First-principles data

## tetragonal Al1 Au1 Ta2 (space group P4/mmm), (110) surface plane, 6.0 Å thick film
r2SCAN results
electron work function: 4.05 eV

## rhombohedral La2 Lu1 O6 Y1 (space group R3), Lu_La⁰ defect (site 2 of 2), 30-atom host supercell
B3PW91 results
computed largest energy gap near the Fermi level: 5.839 eV
computed occupied-unoccupied gap: 5.839 eV

## monoclinic Ag1 Pd8 Zn2 (space group C2/m), Ag_Pd⁰ defect (site 1 of 4), 33-atom supercell, elemental reference states
SOGGA results
remark: doubtful: it includes the strain energy of another functional's geometry
defect formation energy: 0.04 eV

## ZrTa2AlC2 (space group P63/mmc), neutral C vacancy, 48-atom cell, from the pure elements
r2SCAN+D3(BJ)-ATM results
defect formation energy: 2.55 eV